{"formula": "Ca3Ti2VO9", "sg": "Cmcm", "xc": "PBE+U", "energy of formation [eV/atom]": -3.3}
{"formula": "ZrMoSi4", "sg": "P2", "case": "+1.6% strain applied along the [001] axis", "xc": "GGA-PBE", "volume [Å³/atom]": 15}
{"formula": "HgIn2As2Br2", "sg": "C2", "xc": "PW91", "hole mass (harmonic mean over directions) [m_e]": 0.636}
{"formula": "Ni", "sg": "Fm-3m", "xc": "GGA-PBE", "remark": "doubtful", "largest spin moment on one atom [μB]": 0.113, "measured": "ordered moment 0.6 μB (fcc, for Ni, 0 K, neutron diffraction)"}
{"formula": "Sn3SiO8", "sg": "Cmmm", "case": "+3% biaxial strain in the (100) plane, other dimensions held", "xc": "GGA-PBE", "mean distance to the nearest neighbour [Å]": 1.958, "shortest distance from O to its first shell of neighbours [Å]": 1.880, "longest distance from O to its first shell of neighbours [Å]": 2.088}
{"formula": "MgZnO2", "sg": "R-3m", "case": "+1.2% [11-20]/[1-100] shear strain", "xc": "CHGNet 0.3.0 (machine-learned potential)", "energy relative to the unstrained cell [meV/atom]": 0.320, "shear stress [GPa]": 0.856}
{"formula": "PrMnCo", "sg": "Ima2", "xc": "MACE-MPA-0 (machine-learned potential)", "remark": "doubtful: it relaxed to a cell whose proportions differ from the given one's by over 8%", "lowest optical phonon at the zone centre (negative if imaginary) [cm⁻¹]": 71.18}
{"formula": "In3GaSe4", "sg": "P3m1", "case": "+1% strain applied along the [11-20] axis", "xc": "PBE+D3(BJ)", "remark": "doubtful: the gap is so narrow that the bands may be inverted", "mean electron mass [m_e]": 0.06}
{"formula": "antiperovskite La3InO", "xc": "GGA-PBEsol", "energy of formation [eV/atom]": -1.5}
{"formula": "SnPtS2Te2", "case": "2D sheet", "xc": "GGA-PBE", "remark": "doubtful", "electron affinity [eV]": 4.3}
{"formula": "In5GaS6", "case": "sheet", "xc": "GGA-PBEsol", "mean distance to the nearest neighbour [Å]": 2.452, "height between the outermost atoms [Å]": 5.063, "lattice constant a [Å]": 6.576, "mean distance from the S site to its 3 nearest neighbours [Å]": 2.487}
{"formula": "Ba2ZrNbO6", "sg": "P4/mmm", "xc": "GGA-PBEsol", "volume [Å³/atom]": 14}